DFT results

| Compound | Symmetry | System | Functional | Remark | Calculated direct band gap [eV] | lab value |
|---|---|---|---|---|---|---|
| Zr2TiS3Se3 | P3m1 | - | PBE0 | doubtful: the step to a band edge, which was taken from another method's bands, may not hold here | 1.602 | - |
| cinnabar (HgS) | P3₂21, #154 | - | DFT (LDA) | - | 1.213 | band gap = 2.1 eV (red form) |
| Al₂O₃ | R-3, #148 | - | TPSS | - | 6.279 | Al2O3 (α, R-3c): band gap = 8.8 eV (300 K) |
| Sc₂Ge₂Te₅ | P-3m1, #164 | (11-20)-plane biaxial strain: -1% | rev-vdW-DF2 | - | 0.698 | - |